r²SCAN+rVV10//rev-vdW-DF2 run on SiHOH adsorbed on Si-terminated tetragonal WSi2(112) (remark: the same calculation in rev-vdW-DF2 missed its lab check) finished: formation energy (against H2O(g), SiH4(g) and H2(g)) = -1.55 eV
RPBE//rev-vdW-DF2 run on CHC adsorbed on the Pt (111) facet (remark: the same calculation in rev-vdW-DF2 missed its lab check) finished: formation energy (against CH4(g) and H2(g)) = 3.72 eV
HISS run on V_O near the a-SiO₂/a-InGaZnO₄ interface, 0.7 Å deep in a-InGaZnO₄ from interface 2, bonded to 1 In, 1 Si and 1 Zn, for EF at the valence band edge of a-InGaZnO₄ and O₂ molecules as the reservoir (remark: one site in one model; a lower structure may be missing; not checked against measurements) finished: formation energy (charge +2) = -2.50 eV
DFT-r2SCAN run on substitutional F at the O site in amorphous InGaZnO₄ quenched at 270 K/ps, O site coordinated by one Ga (1.88 Å), two In (2.08, 2.36 Å) and one Zn (2.28 Å) in the pristine host, Fermi level at CBM, relative to ½F₂ and ½O₂ (remark: a learned potential made the glass; not checked against measurements; one site in one model) finished: formation energy (charge +1) = -0.98 eV
r²SCAN+rVV10//rev-vdW-DF2 run on SiH2F adsorbed on Si-terminated Mo5Si3(110) (remark: the same calculation in rev-vdW-DF2 missed its lab check) finished: formation energy (against HF(g), SiH4(g) and H2(g)) = -2.65 eV
HISS run on N on O's site in amorphous In-Ga-Zn oxide (In:Ga:Zn = 4:2:3), at an O site originally bonded to Ga at 1.88 Å, Zn at 2.05 Å, Zn at 2.06 Å, In at 2.41 Å, Fermi level at the conduction band minimum, against ½N2 and ½O2 (remark: a learned potential made the glass; not checked against measurements, and a related check on crystals missed; a single hole may be bound too weakly; one site in one model) finished: formation energy (charge 0) = 4.86 eV
RPBE//rev-vdW-DF2 run on CN/CoSi(100) with mixed Co/Si termination (remark: the same calculation in rev-vdW-DF2 missed its lab check) finished: formation energy (against CH4(g), NH3(g) and H2(g)) = 2.73 eV
DFT-HSE06 run on F-doped amorphous In-Zn-O (one F_O, In:Zn = 1:5), Fermi level at the conduction band edge, reference states ½F₂ and ½O₂, oxygen site with original nearest neighbors Zn (1.94 Å) and In (2.09, 2.25 Å) (remark: a learned potential made the glass; not checked against measurements; one site in one model; may include the glass's own relaxation; includes a lasting rearrangement of the glass) finished: formation energy (charge -1) = 0.86 eV
optB88-vdW//rev-vdW-DF2 run on Al(N(CH3)2)2Cp adsorbed on Al-terminated Al3Ti(110) (remark: the same calculation in rev-vdW-DF2 missed its lab check) finished: formation energy (against Al(N(CH3)2)2Cp(g)) = -2.73 eV, formation energy (against Al(s), CH4(g), NH3(g) and H2(g)) = 6.19 eV
optB88-vdW//rev-vdW-DF2 run on NH2 adsorbed on Rh(111) precovered with 6.0 Cl per nm², 1.01 nm² cell (remark: the same calculation in rev-vdW-DF2 missed its lab check on clean surfaces) finished: formation energy (against NH3(g) and H2(g)) = -0.28 eV, change in adsorption energy from the clean surface (positive if weaker) = 0.21 eV
RPBE//rev-vdW-DF2 run on SiHCl₂ on Si-terminated tetragonal MoSi₂(112) in the presence of preadsorbed oxygen (12.1 × 10¹⁴ atoms/cm²), periodic surface cell of 1.24 square nanometres (remark: the same calculation in rev-vdW-DF2 missed its lab check on clean surfaces; the surface itself rearranges; the layer has a lower arrangement that the search missed; may include a further rebuilding of the surface) finished: formation energy (against HCl(g), SiH4(g) and H2(g)) = -0.83 eV
rev-vdW-DF2 run on Mo(110)-adsorbed Si(CH₃)(OC(CH₃)(CHC(CH₃)(O))) (remark: this method missed its lab check) finished: formation energy (against CH4(g), SiH4(g), H2O(g) and H2(g)) = 1.63 eV
RPBE//rev-vdW-DF2 run on c-[C(C(CH)(CH₃))CHCHC(CH₂)CHCH] adsorbed on Ru(101̄1) (remark: the same calculation in rev-vdW-DF2 missed its lab check) finished: formation energy (against CH4(g) and H2(g)) = 10.29 eV
DFT-HSE06 run on interstitial N₂ in a-InGaZnO with In:Ga:Zn = 1:4:1, adjacent to a void, where the charge 0 state is an N₂ molecule with no metal bound to either N, Fermi energy at the conduction band edge, relative to gaseous N₂ (remark: a learned potential made the glass; not checked against measurements; without dispersion; one site in one model) finished: formation energy (charge 0) = 1.67 eV
RPBE//rev-vdW-DF2 run on adsorbed AlH(N(CH₃)₃) on Cu(111) (remark: the same calculation in rev-vdW-DF2 missed its lab check; some starts fell apart, so it may be short-lived) finished: formation energy (against Al(s), CH4(g), NH3(g) and H2(g)) = 2.80 eV
DD-PBE0 run on substitutional nitrogen impurity (N_O) in amorphous In-Ga-Zn-O of composition In:Ga:Zn = 4:1:1, O site, original bond lengths Ga–O 1.98 Å, Zn–O 2.05 Å, In–O 2.11 and 2.21 Å, EF at the CBM, referenced to ½N₂ and ½O₂ (remark: a learned potential made the glass; not checked against measurements, and a related check on crystals missed; one site in one model; may include the glass's own relaxation) finished: formation energy (charge -1) = 3.68 eV
RPBE//rev-vdW-DF2 run on Ta(NH)I₅_ad on N-term. ε-TaN(101̄1) (remark: the same calculation in rev-vdW-DF2 missed its lab check; a pose with a barely broken bond is lower; some starts fell apart, so it may be short-lived) finished: formation energy (against Ta(s), HI(g), NH3(g) and H2(g)) = -4.98 eV
HSE06 (relaxed in HSE06) run on interstitial F in amorphous In-Ga oxide (In:Ga = 1:2), at a site where it rests at charge -1 as a fluoride ion, with F bonded to Ga at 2.00 Å, In at 2.17 Å, Fermi level at the conduction band minimum, against ½F2 (remark: a learned potential made the glass; not checked against measurements; one site in one model) finished: formation energy (charge -1) = -2.91 eV
r²SCAN+rVV10//rev-vdW-DF2 run on adsorbed Mo(NH₂)Cl₅ on β-phase Mo₂N(001) with a mixed Mo–N termination (remark: the same calculation in rev-vdW-DF2 missed its lab check; may include the slab's own magnetism) finished: formation energy (against Mo(s), HCl(g), NH3(g) and H2(g)) = -7.11 eV
DFT-r2SCAN run on Cl-doped amorphous In-Ga-O (one Cl_O, In:Ga = 2:1), at an O site originally bonded to Ga at 1.85 Å, In at 2.17 Å, In at 2.18 Å, Ga at 2.23 Å, Fermi level at the conduction band minimum, against ½Cl2 and ½O2 (remark: a learned potential made the glass; not checked against measurements; one site in one model) finished: formation energy (charge +1) = 1.84 eV
rev-vdW-DF2 run on TiCpCl2 adsorbed on Si-terminated C49-TiSi2(021) (axes a < c < b) (remark: this method missed its lab check; the surface itself rearranges) finished: formation energy (against Ti(s), CH4(g), HCl(g) and H2(g)) = 0.20 eV
optB88-vdW//rev-vdW-DF2 run on Ru(CO) adsorbed on Al-terminated RuAl(100) (remark: the same calculation in rev-vdW-DF2 missed its lab check) finished: formation energy (against Ru(s), CH4(g), H2O(g) and H2(g)) = 1.77 eV
optB88-vdW//rev-vdW-DF2 run on Cu(cyclo[CH2CH2CHCHCH2CHCHCH]) adsorbed on Al-terminated θ-CuAl2(001) (remark: the same calculation in rev-vdW-DF2 missed its lab check) finished: formation energy (against Cu(s), CH4(g) and H2(g)) = 7.27 eV
DFT-r2SCAN run on one N atom replacing one O atom in a-Ga₂O₃, at an O site with original Ga–O bond lengths of 1.83, 1.93 and 1.95 Å, EF at the CBM, referenced to ½N₂ and ½O₂ (remark: a learned potential made the glass; not checked against measurements, and a related check on crystals missed; one site in one model) finished: formation energy (charge +1) = 5.96 eV, formation energy (charge -1) = 3.17 eV